Calculated properties

Q: What does r²SCAN on HSE06 geometries give for a complex of S replacing O and N replacing O in β-gallium oxide [No. 12] (charge 0, spin 1/2, on the O site with 3 Ga at a mean 1.91 Å and the O site with 3 Ga at a mean 1.87 Å, about C1 symmetry, nucleus: Ga with 3 O at 1.84 to 1.87 Å and 1 N at 1.89 Å, 1.89 Å from the atom with the most spin) (remark: this charge is never the stable one)?
A: The quadrupole coupling eQVzz/h of ⁶⁹Ga is 15.1 MHz and the net spin on the atom (in its Voronoi cell) is -0.002 electrons.

Q: What does PBEsol on r²SCAN geometries give for Sn replacing N in hafnium nitride (HfN) [No. 225] (element-rich limits at μi = μi(pure element) or where a vacancy formation energy reaches zero, other compounds neglected) (remark: not checked against measurements)?
A: The solution energy (Hf-rich, Sn from bulk Sn) is 7.42 eV and the solution energy (N-rich, Sn from bulk Sn) is 9.32 eV.

Task: estimate the DFT (r2SCAN) result for 3.0×10²¹ cm⁻³ S-doped SiC (polytype 4H, P63mc, Si-site dopant fraction 6.25%) (ordered array of neutral impurities on quasi-cubic (k) sites, 4 nearest-neighbor C, pure host's r2SCAN lattice, local symmetry C1h, spin-orbit coupling neglected) (remark: not checked against measurements; one dopant per cell can't show mixed charge states).
Answer: number of free carriers per dopant in the host's bands 0.00

Q: What does ωB97M-V/C-PCM//B3LYP-D4 give for the aqueous cleavage of the Y-O bond of Y(OH)2(H2O)-OY(OH)2(H2O) (a cluster model of Y2O3) by F⁻ (3 further explicit waters, etchant at 1 mol/L, a path on which the metal first binds the new group) (remark: this method missed its lab check; rough, as its top isn't a saddle; the metal has fewer neighbors than in many solids, so may react far more easily than its film; the metal may hold too few waters; ωB97M-V's barriers on metals are below measured ones; forms with a further bridge, which can be much lower, were left out)?
A: The Gibbs energy barrier at 25 °C (largest rise from the reactants or any minimum reached first) is 30.6 kJ/mol and the log10 of the Eyring rate per bond in s⁻¹ (25 °C, 1 mol/L of etchant) is 7.4.

Task: estimate the rev-vdW-DF2 on r²SCAN+rVV10 geometries result for one N2 molecule in SnO2 glass (at one cell's bottleneck, in a ring of 6 Sn and 6 O atoms, centred 1.28 Å from the nearest atom of the undisturbed glass, closest contact N to O 2.17 Å) (remark: not checked against measurements; a learned potential made the glass; bonds of the glass change; for the intact gas, which may also react with the glass; a lower path may be missing).
Answer: barrier to permeation (highest point of the easiest path through the glass, relative to the free gas) 4.90 eV and barrier to diffusion (highest point of the easiest path through the glass, relative to the lowest site) 2.72 eV

Q: What does HSE06 ΔSCF on r²SCAN+rVV10 geometries give for an O atom (in HO2; bonded to O, and to C of the surface) of reacted O2 (turned into HO2 (with H from the slab, on C)) on 4H-SiC(000-1) surface with each topmost C atom capped by one H atom (surface coverage 1.02 nm⁻²) (remark: not checked against measurements; other products may be lower; less sure, as electrons probably drifted into a level that the hole pulls down)?
A: The core-level O 1s binding-energy shift (relative to O bonded to 2 H in gaseous H2O) is -3.08 eV.

Q: What does rev-vdW-DF2 give for the band of the symmetric N-H stretch of NH2 bonded to two Ru (one mode per cell) at the reacting site before the step NH2* → NH* + H* (earlier: NH2 is adsorbed alone) on bare Ru(0001) (1.0 nm² cell) (remark: such values missed their lab check in r2SCAN+rVV10)?
A: The harmonic wavenumber is 3296 cm-1.

Q: What does DFT (r2SCAN) give for a Ga atom (bonded to 4 O; 2.84 Å from the defect) at interstitial H (charge -1; as H on metal; nearest metals Ga at 1.5 Å, In at 2.5 Å, Ga at 2.8 Å, Ga at 2.9 Å and Ga at 3.2 Å) in amorphous InGaO_x (In/Ga = 1/5) (remark: such values missed their lab check; a learned potential made the glass; usually not the lowest form at this charge)?
A: The quadrupole coupling C_Q of ⁷¹Ga is 17.2 MHz and the field-gradient asymmetry η is 0.29.